BiFeO4 (I41md)
functional: r2SCAN+U
heat of formation: -1.26 eV/atom